{"compound": "rhombohedral V7Rh6", "space_group": "R-3m", "method": "PBEsol+DMFT", "largest lasting moment of a d shell in the paramagnet [μB]": 0.980, "largest instantaneous moment of a d shell [μB]": 2.189, "mass enhancement of the quasiparticles": 1.599}
{"compound": "Zr3GeP", "space_group": "Cmcm", "method": "GGA-PBEsol", "formation energy [eV/atom]": -1.04}